DFT results

[rev-vdW-DF2] CuVP2S6 (C2): mean distance between the vanadium site and the 6 closest atoms = 2.460 Å